triclinic GaLaTe3 (P-1, #2) / r2SCAN+rVV10 / net moment: 0.00 μB per atom
cubic Co16WTi7Si8 (Fm-3m, #225) / r2SCAN meta-GGA / net moment: 0.56 μB per atom